Calculated properties

compound	space group	case	theory	remark	result
rhombohedral SrNi4O8 (strontium nickel oxide)	R-3m	Re incorporated on the Ni sublattice (site 1 of 2), 1 in 8	DFT (PBEsol)	-	density of states within about 0.4 eV of the Fermi energy 0.529 states/eV per atom; DOS spin polarization near E_F 34.40 %; total magnetic moment per cell 6.478 μ_B; highest spin magnetic moment among all atomic sites 1.061 μ_B
hexagonal BiSF	P6_3mc	neutral S interstitial, 24-atom cell, from the pure elements	DFT-LDA	doubtful: it includes the strain energy of another functional's geometry	defect formation enthalpy ΔH_f 0.51 eV
cubic RuPdP (ruthenium palladium phosphide)	F-43m	-	WC	-	density of states within about 0.2 eV of the Fermi energy 0.410 states/eV per atom; mean magnitude of the group velocity on the Fermi surface 6.892 10⁵ m/s
orthorhombic TiRu3P2 (titanium ruthenium phosphide)	Pmc2_1	-	PET-MAD-S 1.6 (machine-learned potential)	-	mean atomic volume 13.3 Å3/atom
Mo2W2Cr9	R3m	-	HSE06 hybrid DFT	-	ΔH_f 0.91 eV atom⁻¹
tetragonal ADA (H6AsNO4)	-	Si incorporated on the As sublattice, 1 in 4	HSE06 hybrid DFT	doubtful: it includes the strain energy of another functional's geometry	substitution energy -2.09 eV
tetragonal GaInSc4Y2C2	I4/mmm	-	HSE06 hybrid DFT	doubtful: differences from other cells or methods may come from unequal k-meshes, smearings or other settings	shear modulus (VRH average) 84.90 GPa; Young's modulus (Voigt–Reuss–Hill average) 197.7 GPa
tetragonal AlAg2BSe4 (1 0 0)	I-4	11.5 Å film	r2SCAN meta-GGA	-	E_vac − E_CBM 4.76 eV